First-principles data

trigonal ordered W₀.₅Mo₀.₅Al₅ in No. 149 by PBEsol => density of states within about 0.4 eV of the Fermi level 0.195 states/eV per atom
tetragonal ScTaO₄ in No. 119 by PBEsol => bulk modulus 177 GPa
CsI, film with its surfaces parallel to the (110) planes, ca. 10 Å thick, outermost cesium exchanged for thallium by r2SCAN => electron affinity 3.7 eV
orthorhombic Ti₂IrNiGe₂ in No. 31 by PBEsol (remark: doubtful: it includes the strain energy of another functional's geometry) => formation energy -0.7 eV per atom